{"formula": "monoclinic AgCuGeS₂Te", "sg": "Cm, No. 8", "case": "biaxially strained by +3% in the (010) plane", "xc": "r2SCAN", "volume [Å³/atom]": 24}